{"compound": "α-cristobalite SiO2(101) surface with 4.9 single silanol groups per nm²", "system": "O atom (in CH5O3Si; bonded to O and Si) of the adsorbed product of the step O-SiH2Me* + O3 → O-SiHMe(OOOH)* (earlier: SiH3Me binds at O-H and loses H as H2), adsorbate coverage of 0.61 per nm²", "method": "HSE06 ΔSCF on r²SCAN+rVV10 geometries", "remark": "its lab check passed, but had no case like this; the product may have lower forms", "O 1s binding energy (referenced to the vacuum level of the adsorbate-free surface, calibrated to one measured line) [eV]": 538.71, "oxygen 1s core-electron binding energy shift (ΔCEBE) from the same level in the substrate [eV]": 0.76}
{"compound": "fluorinated monoclinic HfO2(-111), with 18.3 F per nm²", "system": "O atom (bonded to C, and to Hf of the surface) of intact adsorbed EtCOOH, coverage 0.76 per nm²", "method": "r²SCAN ΔSCF on r²SCAN+rVV10 geometries", "remark": "its lab check passed, but had no case like this; the surface is metastable, as it has a lower form; a bond of the surface opens", "O 1s binding energy (referenced to the vacuum level of the adsorbate-free surface, calibrated to one measured line) [eV]": 539.21, "oxygen 1s core-electron binding energy shift (ΔCEBE) from the same level in the substrate [eV]": 1.37, "O 1s BE shift from the substrate line (initial-state part only) [eV]": 0.21, "final-state (screening) contribution to the O 1s binding energy shift from the substrate line [eV]": 1.16}